{"compound": "KMnTe2", "space_group": "I-4m2", "method": "DFT (r2SCAN)", "K_0 [GPa]": 23}
{"compound": "MgGa2GeN4", "space_group": "I-42m", "method": "r2SCAN+rVV10", "lattice thermal conductivity along the most conductive direction at 300 K (BTE, r2SCAN) [W/(m·K)]": 92.67}